| Crystal | Case | Functional | Remark | Result |
|---|---|---|---|---|
| gas-phase reaction CH2CCHC(CH2)OH → CH2CCCCH2 + H2O | - | ωB97M(2)//PBE0-D3(BJ) | the same calculation in ωB97M-V missed its lab check on main-group barriers | activation enthalpy at 298 K (one step) 324.8 kJ/mol |
| Al on Ru's site in amorphous Ru50Ta50 | mean over sites | PBEsol on r²SCAN geometries | not checked against measurements; a learned potential made the glass; only 1 site gave a value; sites were chosen for an easy hop of the host's atom | binding energy to a neighbouring Ru vacancy (positive if they attract) -0.04 eV; barrier to hop into a neighbouring Ru vacancy 0.81 eV |
| reaction Rh(MeCp)(chd)(g) + 6 (CH3)2NNH2(g) → Rh(s) + C6H6(g) + 6 CH3NCH2(g) + 6 HCN(g) + 21/2 H2(g) | chd: 1,3-cyclohexadiene | CCSD(T) with measured sublimation enthalpies | - | reaction enthalpy at 298 K 6.81 eV |
| amorphous In-Ga oxide (In:Ga = 1:2) | In atom (bonded to 5 O; 2.49 Å from the defect) at interstitial H (charge -1; as a hydroxyl; nearest metals Ga at 2.4 Å, In at 2.5 Å, In at 2.8 Å, Ga at 2.9 Å and Ga at 3.0 Å) | r2SCAN meta-GGA | not checked against measurements; a learned potential made the glass; it may ionize in a larger cell; metals trap two of the electrons, and in HSE06 such forms are almost never as stable as charge +1; without the cell's charged background, about 0.2 eV higher per unit of positive charge; with the core hole its sign may differ | initial-state In 1s binding-energy shift (relative to its element's mean in the defect-free film) 0.22 eV; initial-state In 1s binding-energy shift (relative to the same atom without the defect) 0.07 eV |